{"compound": "monoclinic PdTeBr", "space_group": "P21/m", "method": "r2SCAN+rVV10", "formation energy [eV atom⁻¹]": -0.37}
{"compound": "monoclinic NaAgAl2S4", "space_group": "Pc", "method": "HSEsol", "magnetic moment [μB/atom]": 0.00}
{"compound": "TlBiPo2", "space_group": "P63/mmc", "method": "r2SCAN+rVV10", "K_0 [GPa]": 33}
{"compound": "Nd2O2I", "space_group": "I4/mmm", "method": "r2SCAN", "formation energy [eV atom⁻¹]": -2.95}
{"compound": "tetragonal Hf4TiGa3", "space_group": "I4/mcm", "method": "PBE", "theoretical density [g/cm3]": 10.69, "formation energy ΔE_cp relative to the most competing phases [meV atom⁻¹]": 30, "cohesive energy per atom [eV atom⁻¹]": 5.28, "density of states at the Fermi level [per eV per atom]": 1.08}
{"compound": "rhombohedral CsBaF3", "space_group": "R3c", "method": "GW (G₀W₀@r2SCAN)", "calculated band gap [eV]": 9.40}
{"compound": "hexagonal LaZnIn", "space_group": "P63mc", "method": "r2SCAN", "formation energy [eV atom⁻¹]": -0.60}
{"compound": "rhombohedral TiWC2", "space_group": "R-3m", "method": "r2SCAN", "theoretical density [g/cm3]": 10.42, "formation energy ΔE_cp relative to the most competing phases [meV atom⁻¹]": 92, "cohesive energy per atom [eV atom⁻¹]": 7.47, "density of states at the Fermi level [per eV per atom]": 0.29}